formula; case; theory; remark; result
pristine Ru(0001); "tricarbonyl(1,3-cyclohexadiene)ruthenium adsorbed on a full inhibitor layer of butanethiol (bound by BuSH → C4H9S* + ½ H2; 5.7 per nm²), less one molecule per cell,, cell footprint 1.57 nm²"; transition-state theory on optB88-vdW//r2SCAN+rVV10; "not checked against measurements; with estimated vibrations"; "common logarithm of k_des in s⁻¹ for the molecularly adsorbed species leaving intact at 150 °C 11.6; common logarithm of k_des in s⁻¹ for the molecularly adsorbed species leaving intact at 250 °C 12.8"
a-SiO₂ slab with 4.1 surface OH per nm²; "H2 adsorbed on a full inhibitor layer of butylphosphonic acid (bound by BuPO3H2 + OH* → PC4H10O3* + H2O; 3.4 per nm²), cell footprint 1.45 nm²"; transition-state theory on r2SCAN+rVV10; "this method missed its lab check on layers' densities and losses; one patch of a glass that a learned potential made; the slab has a lower form"; "common logarithm of k_des in s⁻¹ for the molecularly adsorbed species leaving intact at 350 °C 13.1; common logarithm of k_des in s⁻¹ for the molecularly adsorbed species leaving intact at 450 °C 13.1"
pristine W(110); "(cyclopentadienyl)tris(dimethylamido)hafnium adsorbed on a full inhibitor layer of 3-hexyne (bound by hexyne → C6H9* + ½ H2; 3.4 per nm²), cell footprint 1.48 nm²"; transition-state theory on rev-vdW-DF2//r2SCAN+rVV10; "not checked against measurements; with estimated vibrations"; common logarithm of k_des in s⁻¹ for the molecularly adsorbed species leaving intact at 150 °C 12.0
a-Al₂O₃ slab with 7.2 surface OH per nm²; "MoO2Cl2 adsorbed on a full inhibitor layer of (diethylamino)trimethylsilane (bound by SiMe3(NEt2) + H* → SiC3H9* + C4H11N; 2.7 per nm²), cell footprint 1.11 nm²"; transition-state theory on HSE06-D3(BJ)//r2SCAN+rVV10; "not checked against measurements; one patch of a glass that a learned potential made; the slab has a lower form; with estimated vibrations"; common logarithm of k_des in s⁻¹ for the molecularly adsorbed species leaving intact at 250 °C 11.9
bare Cu(111); "AlCl3 adsorbed on a full inhibitor layer of butanethiol (bound by BuSH → C4H9S* + ½ H2; 6.1 per nm²), 1.48 nm² cell"; transition-state theory on rev-vdW-DF2//r2SCAN+rVV10; "not checked against measurements; with estimated vibrations"; common logarithm of k_des in s⁻¹ for the molecularly adsorbed species leaving intact at 150 °C 12.9
bare TiN(100) slab; "tricarbonyl(2,3-dimethylbutadiene)ruthenium adsorbed on a full inhibitor layer of butanal (bound by butanal → C4H7O* + ½ H2; 5.6 per nm²), cell footprint 1.78 nm²"; transition-state theory on optB88-vdW//r2SCAN+rVV10; "not checked against measurements; with estimated vibrations"; "common logarithm of k_des in s⁻¹ for the molecularly adsorbed species leaving intact at 150 °C 9.4; common logarithm of k_des in s⁻¹ for the molecularly adsorbed species leaving intact at 250 °C 11.1; common logarithm of k_des in s⁻¹ for the molecularly adsorbed species leaving intact at 350 °C 12.3"
a-HfO₂ slab with 6.7 surface OH per nm²; "HfCl4 adsorbed on a full inhibitor layer of 2,2,6,6-tetramethyl-3,5-heptanedione (enol) (bound by Hthd + OH* → C11H19O2* + H2O; 1.7 per nm²), cell footprint 1.19 nm²"; transition-state theory on r2SCAN+rVV10; "not checked against measurements; one patch of a glass that a learned potential made; with estimated vibrations"; common logarithm of k_des in s⁻¹ for the molecularly adsorbed species leaving intact at 150 °C 12.6
pristine Mo(110); "bis(ethylbenzene)molybdenum adsorbed on a full inhibitor layer of butanal (bound by butanal → C4H7O* + ½ H2; 5.9 per nm²), cell footprint 1.54 nm²"; transition-state theory on r2SCAN+rVV10; "not checked against measurements; with estimated vibrations"; common logarithm of k_des in s⁻¹ for the molecularly adsorbed species leaving intact at 150 °C 11.8
Cl/Si(100)-(2×1) at one Cl per dimer atom; aniline adsorbed, cell footprint 1.18 nm²; transition-state theory on HSE06-D3(BJ)//r2SCAN+rVV10; not checked against measurements; common logarithm of k_des in s⁻¹ for the molecularly adsorbed species leaving intact at 150 °C 12.6
hydroxylated monoclinic ZrO2(-111), with 4.5 bridging OH per nm²; "HfCl4 adsorbed on a full inhibitor layer of ethanol (bound by EtOH + OH* → C2H5O* + H2O; 4.5 per nm²), 1.33 nm² cell"; transition-state theory on optB88-vdW//r2SCAN+rVV10; "not checked against measurements; with estimated vibrations"; "common logarithm of k_des in s⁻¹ for the molecularly adsorbed species leaving intact at 150 °C 11.3; common logarithm of k_des in s⁻¹ for the molecularly adsorbed species leaving intact at 250 °C 12.3; common logarithm of k_des in s⁻¹ for the molecularly adsorbed species leaving intact at 350 °C 13.0"
amorphous Si₃N₄ with surface densities of 4.3 NH₂ and 4.3 NH per nm²; "H2O adsorbed on a full inhibitor layer of hexafluoroacetylacetone (enol) (bound by Hhfac + NH2* → C5HO2F6* + NH3; 1.7 per nm²), cell footprint 1.16 nm²"; transition-state theory on ωB97M-V//r2SCAN+rVV10; "r2SCAN+rVV10 missed its lab check on layers' densities and losses; one patch of a glass that a learned potential made; the slab has a lower form"; common logarithm of k_des in s⁻¹ for the molecularly adsorbed species leaving intact at 150 °C 12.6
a-Ta₂O₅ slab with 4.7 surface OH per nm²; "HfCl4 adsorbed on a full inhibitor layer of (dimethylamino)trimethylsilane (bound by SiMe3(NMe2) + H* → SiC3H9* + C2H7N; 3.9 per nm²), cell footprint 1.27 nm²"; transition-state theory on HSE06-D3(BJ)//r2SCAN+rVV10; "not checked against measurements; one patch of a glass that a learned potential made; the slab has a lower form; with estimated vibrations"; "common logarithm of k_des in s⁻¹ for the molecularly adsorbed species leaving intact at 150 °C 11.0; common logarithm of k_des in s⁻¹ for the molecularly adsorbed species leaving intact at 250 °C 12.1; common logarithm of k_des in s⁻¹ for the molecularly adsorbed species leaving intact at 350 °C 12.7"